| Crystal | System | Theory | Remark | Result |
|---|---|---|---|---|
| pristine monoclinic HfO2(-111) | one impact of a neutral 25 eV Ar atom, incident at 55° from the normal, on a line that passes 1.80 Å from Hf 1.2 Å below the top and 1.58 Å from O 0.4 Å below the top, slab at 0 K, depths below the host's highest atom, negative above it | r2SCAN molecular dynamics | one trajectory, not a mean | gain in potential energy (at 1.2 fs) -0.03 eV; gain in potential energy (at 7.1 fs) -0.03 eV; gain in potential energy (at 13 fs) -0.03 eV; gain in potential energy (at 18.9 fs) -0.02 eV; gain in potential energy (at 24.8 fs) 0.21 eV; gain in potential energy (at 30.8 fs) 1.56 eV |
| HF/Si(100) at a coverage of 6.8 HF per nm² (starting from the clean p(2×2) buckled-dimer surface) | recoil ejection of H from the surface, kick along the outward normal to the H atom, which has 1 H-Si bond to the surface and lies 1.88 Å below the highest atom, 1.18 nm² cell at 0 K, one trajectory after a recoil of 3.729 eV | r2SCAN molecular dynamics | - | gain in potential energy (at 2.13 fs) 1.15 eV; gain in potential energy (at 4.97 fs) 2.58 eV; gain in potential energy (at 9.29 fs) 3.16 eV; gain in potential energy (at 15.43 fs) 3.40 eV; gain in potential energy (at 23.41 fs) 3.51 eV; gain in potential energy (at 33.91 fs) 3.55 eV |
| restructured variant of non-crystalline Si3N4 carrying both NH and F | one impact of a neutral 25 eV Cl atom, incident along the normal, on a line that passes 1.77 Å from H 0.7 Å above the top and 1.30 Å from N at the top, slab at 0 K, depths below the host's highest atom, negative above it | r2SCAN molecular dynamics | one trajectory, not a mean; a learned potential made the glass | gain in potential energy (at 0.8 fs) -0.21 eV; gain in potential energy (at 6.1 fs) -0.39 eV; gain in potential energy (at 11.5 fs) -0.24 eV; gain in potential energy (at 16.9 fs) 1.84 eV; gain in potential energy (at 23.4 fs) 5.51 eV; gain in potential energy (at 31.1 fs) 10.39 eV |